First-principles data

We ran rev-vdW-DF2 on CH$_{2}$C(O)CHCO_ads on rhodium (100) and found that its shortest bond from adsorbate C to surface Rh is 2.00 Å, its shortest bond from adsorbate O to surface Rh is 2.07 Å, its C-H bond length within the adsorbate is 1.09 Å, its longest C-C bond length within the adsorbate is 1.45 Å and its longest C-O bond length within the adsorbate is 1.35 Å.